First-principles data

anatase-phase TiO2 (space group I41/amd) with 1.56% of the O atoms replaced by F (9.1×10²⁰ cm⁻³), periodically doped with neutral impurities, r2SCAN cell parameters from before doping, excluding SOC / LAK on r2SCAN geometries (remark: the same calculation in HSE06 missed its lab check) / optical effective mass (undoped host with as many electrons in rigid bands): 0.905 m_e / unscreened plasma energy (undoped host with as many electrons in rigid bands): 1.18 eV